DFT results

DFT (r2SCAN) run on rhombohedral B2NP (#160) finished: theoretical VBM–CBM gap = 0.51 eV
DFT (PBEsol) run on monoclinic Si5C3 (#8), under biaxial strain of -2.4% in the (001) plane finished: theoretical VBM–CBM gap = 0.00 eV
HSE06@PBE run on ZnO (F-43m) finished: theoretical VBM–CBM gap = 2.40 eV; vs experiment: band gap = 3.27 eV (zinc blende)
DFT (r2SCAN) run on monoclinic CsLuC2O6 (#15), [100] axis strained uniaxially by -2% finished: theoretical VBM–CBM gap = 5.01 eV